DFT results

AgTiF5 in C2/c was studied in r²SCAN, where its electron DOS effective mass equals 7.8 m_e, its electron effective density of states (Nc) at 300 K equals 5.5e+20 cm⁻³, its energy separation between the two lowest conduction bands equals 0.11 eV, its hole effective mass equals 3.2 m_e, its density-of-states mass md* for holes equals 7.3 m_e and its NV (300 K) equals 4.9e+20 cm⁻³.
Sr₂CaTi₃O₉ in P4/mmm was studied in r²SCAN, where its electron DOS effective mass equals 2.2 m_e, its electron effective density of states (Nc) at 300 K equals 7.9e+19 cm⁻³, its energy separation between the two lowest conduction bands equals 0.00 eV, its hole effective mass equals 1.9 m_e, its density-of-states mass md* for holes equals 5.2 m_e and its NV (300 K) equals 3e+20 cm⁻³.
RbZn₂AsH₂ in Cmcm was studied in r²SCAN, where its electron DOS effective mass equals 2.0 m_e, its electron effective density of states (Nc) at 300 K equals 6.9e+19 cm⁻³, its energy separation between the two lowest conduction bands equals 0.67 eV, its hole effective mass equals 1.1 m_e, its density-of-states mass md* for holes equals 1.5 m_e and its NV (300 K) equals 4.8e+19 cm⁻³.
Within r²SCAN, tetragonal AgGaS₂ is found to have an electron DOS effective mass of 0.18 m_e, an electron effective density of states (Nc) at 300 K of 2e+18 cm⁻³, an energy separation between the two lowest conduction bands of 1.49 eV, a hole effective mass of 1.0 m_e, a density-of-states mass md* for holes of 1.2 m_e and a NV (300 K) of 3.3e+19 cm⁻³.
CaIn₂I₄ in C2/m was studied in r2SCAN+rVV10, where its electron DOS effective mass equals 1.7 m_e, its electron effective density of states (Nc) at 300 K equals 5.4e+19 cm⁻³, its energy separation between the two lowest conduction bands equals 0.04 eV, its hole effective mass equals 1.6 m_e, its density-of-states mass md* for holes equals 1.6 m_e and its NV (300 K) equals 5.3e+19 cm⁻³.
Sr₂ZnMoO₆ in P2₁/c was studied in r²SCAN, where its electron DOS effective mass equals 3.6 m_e, its electron effective density of states (Nc) at 300 K equals 1.7e+20 cm⁻³, its energy separation between the two lowest conduction bands equals 0.00 eV, its hole effective mass equals 1.1 m_e, its density-of-states mass md* for holes equals 4.0 m_e and its NV (300 K) equals 2e+20 cm⁻³.
Within r²SCAN, RbAgO in I4/mmm is found to have an electron DOS effective mass of 0.88 m_e, an electron effective density of states (Nc) at 300 K of 2.1e+19 cm⁻³, an energy separation between the two lowest conduction bands of 0.69 eV, a hole effective mass of 4.8 m_e, a density-of-states mass md* for holes of 12 m_e and a NV (300 K) of 1e+21 cm⁻³.
Within r2SCAN+rVV10, AgHgBrF₂ in P2₁/m is found to have an electron DOS effective mass of 0.33 m_e, an electron effective density of states (Nc) at 300 K of 4.8e+18 cm⁻³, an energy separation between the two lowest conduction bands of 1.95 eV, a hole effective mass of 3.4 m_e, a density-of-states mass md* for holes of 8.5 m_e and a NV (300 K) of 6.2e+20 cm⁻³.
Na4Pa3NpN8 in R-3m was studied in r²SCAN, where its electron DOS effective mass equals 6.3 m_e, its electron effective density of states (Nc) at 300 K equals 4e+20 cm⁻³, its energy distance to the next-lowest conduction band with the same spin orientation equals 0.03 eV, its energy separation to the opposite-spin conduction band minimum equals 0.48 eV, its hole effective mass equals 4.7 m_e and its density-of-states mass md* for holes equals 2.6 m_e.
Within r2SCAN+rVV10, LiTlIn₂I₄ in P2/m is found to have an electron DOS effective mass of 0.41 m_e, an electron effective density of states (Nc) at 300 K of 6.5e+18 cm⁻³, an energy separation between the two lowest conduction bands of 0.05 eV, a hole effective mass of 0.29 m_e, a density-of-states mass md* for holes of 0.28 m_e and a NV (300 K) of 3.7e+18 cm⁻³.
CaFe2O2(AsO4)2 in C2/m was studied in r2SCAN+U, where its electron DOS effective mass equals 13 m_e, its electron effective density of states (Nc) at 300 K equals 1.2e+21 cm⁻³, its energy distance to the next-lowest conduction band with the same spin orientation equals 0.00 eV, its hole effective mass equals 2.9 m_e, its density-of-states mass md* for holes equals 3.3 m_e and its NV (300 K) equals 1.5e+20 cm⁻³.
Within r²SCAN, Na₂LiInP₂ in Ibam is found to have an electron DOS effective mass of 0.68 m_e, an electron effective density of states (Nc) at 300 K of 1.4e+19 cm⁻³, an energy separation between the two lowest conduction bands of 0.73 eV, a hole effective mass of 0.76 m_e, a density-of-states mass md* for holes of 0.93 m_e and a NV (300 K) of 2.2e+19 cm⁻³.
Within r2SCAN+rVV10, C₁₆H₁₂N₂O₅Zn in P2₁ is found to have an electron DOS effective mass of 19 m_e, an electron effective density of states (Nc) at 300 K of 2.1e+21 cm⁻³, an energy separation between the two lowest conduction bands of 0.00 eV, a hole effective mass of 10 m_e, a density-of-states mass md* for holes of 10 m_e and a NV (300 K) of 7.9e+20 cm⁻³.
Within r²SCAN, Na₃TbDy₂O₆ in C2/m is found to have an electron DOS effective mass of 0.44 m_e, an electron effective density of states (Nc) at 300 K of 7.2e+18 cm⁻³, an energy separation between the two lowest conduction bands of 1.39 eV, a hole effective mass of 3.0 m_e, a density-of-states mass md* for holes of 9.0 m_e and a NV (300 K) of 6.7e+20 cm⁻³.
PbSeCl in C2/m was studied in r2SCAN+rVV10, where its electron DOS effective mass equals 2.2 m_e, its electron effective density of states (Nc) at 300 K equals 8.3e+19 cm⁻³, its energy separation between the two lowest conduction bands equals 0.51 eV, its hole effective mass equals 0.67 m_e, its density-of-states mass md* for holes equals 0.76 m_e and its NV (300 K) equals 1.6e+19 cm⁻³.
verneite (Na₂Ca₃Al₂F₁₄) was studied in r²SCAN, where its electron DOS effective mass equals 0.59 m_e, its electron effective density of states (Nc) at 300 K equals 1.1e+19 cm⁻³, its energy separation between the two lowest conduction bands equals 1.74 eV, its density-of-states mass md* for holes equals 28 m_e, its NV (300 K) equals 3.8e+21 cm⁻³ and its E(VB) − E(VB−1) equals 0.00 eV.
Within r2SCAN+rVV10, C14H12Br2S3 in P21212 is found to have an electron DOS effective mass of 7.9 m_e, an electron effective density of states (Nc) at 300 K of 5.6e+20 cm⁻³, an energy separation between the two lowest conduction bands of 0.00 eV, a hole effective mass of 6.9 m_e, a density-of-states mass md* for holes of 7.4 m_e and a NV (300 K) of 5.1e+20 cm⁻³.
C₆H₁₆N₂O₆P₂Pb in C2/c was studied in r2SCAN+rVV10, where its electron DOS effective mass equals 3.4 m_e, its electron effective density of states (Nc) at 300 K equals 1.6e+20 cm⁻³, its energy separation between the two lowest conduction bands equals 0.23 eV, its hole effective mass equals 2.9 m_e, its density-of-states mass md* for holes equals 3.2 m_e and its NV (300 K) equals 1.4e+20 cm⁻³.
SnTe3O8 in Ia-3 was studied in r²SCAN, where its electron DOS effective mass equals 0.87 m_e, its electron effective density of states (Nc) at 300 K equals 2e+19 cm⁻³, its energy separation between the two lowest conduction bands equals 0.26 eV, its hole effective mass equals 12 m_e, its density-of-states mass md* for holes equals 20 m_e and its NV (300 K) equals 2.2e+21 cm⁻³.
Within r2SCAN+U, Ra₂La₂Mn₄O₁₁ in Cmmm is found to have an electron DOS effective mass of 1.3 m_e, an electron effective density of states (Nc) at 300 K of 3.9e+19 cm⁻³, an energy distance to the next-lowest conduction band with the same spin orientation of 0.22 eV, a hole effective mass of 0.84 m_e, a density-of-states mass md* for holes of 5.0 m_e and a NV (300 K) of 2.8e+20 cm⁻³.
Cs₄Cd₃F₁₀ in I4/mmm was studied in r²SCAN, where its electron DOS effective mass equals 0.52 m_e, its electron effective density of states (Nc) at 300 K equals 9.4e+18 cm⁻³, its energy separation between the two lowest conduction bands equals 0.61 eV, its hole effective mass equals 2.1 m_e, its density-of-states mass md* for holes equals 8.3 m_e and its NV (300 K) equals 6e+20 cm⁻³.
Fr₂SiCl₆ in Fm3̄m was studied in r2SCAN+rVV10, where its electron DOS effective mass equals 0.65 m_e, its electron effective density of states (Nc) at 300 K equals 1.3e+19 cm⁻³, its energy separation between the two lowest conduction bands equals 2.80 eV, its hole effective mass equals 3.8 m_e, its density-of-states mass md* for holes equals 12 m_e and its NV (300 K) equals 1.1e+21 cm⁻³.
Within r²SCAN, Sm₃Si₂O₆Cl₅ in C2/m is found to have an electron DOS effective mass of 2.9 m_e, an electron effective density of states (Nc) at 300 K of 1.2e+20 cm⁻³, an energy separation between the two lowest conduction bands of 0.27 eV, a hole effective mass of 6.0 m_e, a density-of-states mass md* for holes of 6.3 m_e and a NV (300 K) of 4e+20 cm⁻³.
Within r2SCAN+rVV10, Tl₂Au₂UTe₄ in C2/m is found to have an electron DOS effective mass of 2.9 m_e, an electron effective density of states (Nc) at 300 K of 1.3e+20 cm⁻³, an energy distance to the next-lowest conduction band with the same spin orientation of 0.27 eV, a hole effective mass of 1.4 m_e, a density-of-states mass md* for holes of 3.8 m_e and a NV (300 K) of 1.9e+20 cm⁻³.